DFT results

At the r²SCAN+D3(BJ)-ATM level, Zn2CdMg2O5 (Imm2) shows an effective mass of electrons of 0.28 mₑ.
At the GGA-PBEsol level, Sr2BN2Br (R-3m) ((0001) in-plane biaxial strain of -3%) shows an effective mass of electrons of 0.36 mₑ.
At the GGA-PBEsol level, titanium dioxide(B) (C2/m) (biaxially strained by +1.5% in the (100) plane, cell otherwise fixed) shows an effective mass of electrons of 2.02 mₑ. Measurements on unstrained TiO2 (anatase, I41/amd) find an electron mass of 1 m_e (smallest effective mass, slightly oxygen-deficient).
According to PBE+D3(BJ), AsSb3STe5 (R3m) (remark: doubtful) has an effective mass of electrons of 0.23 mₑ.
At the GGA-PBEsol level, In2Ag2GeS6 (Cc) (+2.25% [010]/[001] shear strain) shows an effective mass of electrons of 0.18 mₑ.
According to LDA, AlGaCu2O4 (P2/m) has an effective mass of electrons of 0.57 mₑ.
According to GGA-PBE, VAlSr4O8 (C2/m) (remark: doubtful) has an effective mass of electrons of 1.63 mₑ.
According to LDA, BaSrHf2O6 (Amm2) (+2% biaxial strain in the (001) plane, other dimensions held) has an effective mass of electrons of 0.46 mₑ.
According to WC, Ti2Li4SiGeO10 (P-4m2) has an effective mass of electrons of 2.15 mₑ.
According to PBE+D3(BJ), Zn10SSe8Te (Cm) (biaxially strained by -3% in the (001) plane, cell otherwise fixed) has an effective mass of electrons of 0.12 mₑ.
At the GGA-PBEsol level, alpha-PbF2 (Pnma) (+1.2% biaxial strain in the (001) plane) shows an effective mass of electrons of 0.85 mₑ.
According to GGA-PBE, chalcopyrite cadmium silicon arsenide has an effective mass of electrons of 0.04 mₑ.
At the GGA-PBE level, Na3H6TaO7 (R3) shows an effective mass of electrons of 0.55 mₑ.
At the mBJ level, GaIn2P2As (Imm2) shows an effective mass of electrons of 0.11 mₑ.
At the GGA-PBEsol level, Y2Sc2GaN5 (C2/m) (on the lattice of Y2Sc2InN5) shows an effective mass of electrons of 0.31 mₑ.
According to mBJ, Nb2ScLaO8 (I-4) (+3% [001] uniaxial strain, lateral dimensions fixed) has an effective mass of electrons of 4.03 mₑ.
According to LAK, Al3PAs2 (Imm2) (remark: doubtful) has an effective mass of electrons of 0.34 mₑ.
According to PBE+D3(BJ), TiS3 (P21/m) (+1.5% biaxial strain in the (001) plane) has an effective mass of electrons of 0.89 mₑ.
At the GGA-PBE level, Ti3HfC4 (P-43m) shows an effective mass of electrons of 0.53 mₑ.
At the GGA-PBEsol level, lanthanum lutetium oxide (P3m1) shows an effective mass of electrons of 1.07 mₑ.
At the GLLB-SC level, SnPt2S6 (P-31m) (-1% biaxial strain in the (0001) plane) (remark: doubtful) shows an effective mass of electrons of 0.76 mₑ.
According to LDA, SnTiPb2O6 (I4/m) ((110) in-plane biaxial strain of +0.5%) (remark: doubtful) has an effective mass of electrons of 0.32 mₑ.
According to PBE+D3(BJ), AlB7N6P2 (Cm) has an effective mass of electrons of 0.66 mₑ.
According to GGA-PBE, SrCaHf2O6 (I-42m) has an effective mass of electrons of 0.85 mₑ.
At the RPBE level, TiSiC2 (P3m1) ((0001) in-plane biaxial strain of +1.5%) (remark: doubtful) shows an effective mass of electrons of 0.26 mₑ.
According to BLYP+D3, GaInAl2O6 (R3) (at p = 4 GPa) has an effective mass of electrons of 0.29 mₑ.
At the GGA-PBE level, CdLi2SiSe4 (I-4) shows an effective mass of electrons of 0.26 mₑ.
At the GGA-PBE level, Ca4PSbO (I4mm) shows an effective mass of electrons of 0.26 mₑ.
At the GGA-PBE level, LaYAlGaO6 (R3) shows an effective mass of electrons of 0.57 mₑ.
According to MS2, H12CuSnN2O6 (P-1) ((100) in-plane biaxial strain of -1.5%) (remark: doubtful) has an effective mass of electrons of 3.79 mₑ.
At the GGA-PBEsol level, KScTi2O6 (Pmm2) (remark: doubtful) shows an effective mass of electrons of 1.35 mₑ.
At the GFN1-xTB (tight binding) level, MoW3S6Se2 (Imm2) ((010) in-plane biaxial strain of -2%) shows an effective mass of electrons of 1.12 mₑ.